Simulation summary

According to MACE-MPA-0 (machine-learned potential), V2CaO6 (space group P-31m, #162) has a lowest optical-branch frequency at the BZ center (negative for an imaginary mode) of -200.3 cm-1.
According to r²SCAN, In4Ga3As4Sb3 (space group R3m, #160) (+1% biaxial strain in the (0001) plane) has an out-of-plane strain normal to (0001) of -0.517 %.
According to SCAN+rVV10, Ba2Cs2AsSb (space group P4mm, #99) (remark: doubtful) has a harmonic average of the effective mass of holes over crystal directions of 0.927 m_0.
According to GGA-PBEsol, Co3Zn2 (space group P4/mmm) (remark: doubtful) has a total magnetic moment per atom of 0.75 μB/atom.
At the r2SCAN+D3(BJ) level, NOClF4 (space group I4cm, #108) (at 0.5 GPa) shows a cell volume per atom of 13.4 Å³/atom.
At the GGA-PBEsol level, Pt2MnZr (space group P4/mmm, #123) (on the lattice of ZrMnRh2) shows a total magnetic moment per atom of 0.00 μB/atom.
According to GW (G0W0@r2SCAN), RuO4 (space group C2/c, #15) (at 3 GPa) has a calculated smallest direct gap of 4.418 eV.
According to HSE, HfNbTi2Si4 (space group Pmmm, #47) (remark: doubtful: it includes the strain energy of another functional's geometry) has a formation energy from the elements of -0.49 eV per atom.